Simulation summary

## amorphous InGaZnO4 of low density (5.53 g/cm³), Zn atom (bonded to 4 O at 1.94 to 2.00 Å), defect-free, quenched sample 1
r2SCAN meta-GGA results
remark: such values missed their lab check; a learned potential made the glass
⁶⁷Zn NQCC (C_Q): 14.7 MHz
asymmetry parameter of the nuclear quadrupole interaction: 0.76